Calculated properties

triclinic Sn₂Ta₂Te₁₂TiZr [P1]
functional: rev-vdW-DF2
remark: doubtful: it includes the strain energy of another functional's geometry
E_f: -0.40 eV/atom